Computed values

formula & method & remark & result \\
\hline
Ni3P (110) (I-4)/BaHI (001) (P4/nmm) junction & r²SCAN+rVV10 & this method failed a lab check: work of separation & work of separation 0.425 J/m² \\
NdOBr (001) (P4/nmm)/TiS2 (0001) (P-3m1) junction & r²SCAN+rVV10 & - & work of separation 0.235 J/m²; shortest distance across 3.54 Å; interface dipole -0.142 eV \\